Simulation summary

[r2SCAN+U] KMgPuCl6 (P-31c): energy above hull = 26 meV/atom, density = 3.16 g/cm³
[r2SCAN] Ni₂RhGe (Fmmm, no. 69): reflectance (450 nm) = 59 %, reflectance (550 nm) = 62 %, reflectance (633 nm) = 61 %, reflectance (650 nm) = 61 %
[r2SCAN+U] CsK₂UF₆ (R3, no. 146): other spins edge below the valence band top = 5.73 eV, other spins edge above the conduction band bottom = 0.04 eV
[r2SCAN+rVV10] 2H-NbS2 (P63/mmc): mean Bader basin volume (Nb) = 12.1 Å³, mean Bader basin volume (S) = 25.9 Å³
[HSE06] BaAg₂SiTe₂S₂ (C2, no. 5): theoretical least direct gap = 1.18 eV, theoretical band gap with spin-orbit coupling = 1.18 eV, theoretical least direct gap with spin-orbit coupling = 1.18 eV
[r2SCAN+rVV10] CsHoZnSe₃ (Cmcm, no. 63) (remark: 4f levels left out): theoretical least direct gap = 2.61 eV
[r2SCAN+U] Ag₂Mn(BO₃)₂ (R3̄, no. 148): electron mass (in the ab plane) = 4.5 m_e
[r2SCAN+rVV10] CsAgWS₄ (P2₁/m, no. 11): volume = 28.1 Å³ per atom
[r2SCAN+U] RbNa₂PuF₆ (R3, no. 146): net moment = 0.50 μB per atom
[r2SCAN+U] FePtSbO₆ (P3̄1c, no. 163): field gradient Vzz (O) = -13.9 ×10²¹ V/m², field gradient's asymmetry (O) = 0.31, quadrupole coupling size (O) = 8.61 MHz, highest NQR line (O) = 2.53 MHz
[r2SCAN] Ca₂Rh₄PdAs₃ (P4̄m2, no. 115): absorption of a small sphere in water (400 to 700 nm) = 19 μm²/μm³, absorption of a small sphere in water (700 to 1350 nm) = 5.4 μm²/μm³
[r2SCAN+U] TlInUCl₆ (P3̄1c, no. 163): energy of formation = -1.65 eV per atom